Calculated properties

tetragonal barium metatitanate (P4mm, tetragonal), Mn interstitial defect
functional: r2SCAN
remark: the perfect host is probably unstable at 0 K
Bader charge on Mn for defect charge state q = +3: 1.61 e
Bader charge on Mn for defect charge state q = +2: 1.28 e